First-principles data

monoclinic Hf2ZrS6 (C2/m), sheet, 2 layers by PBE+D3(BJ) -> ionization potential 6.35 eV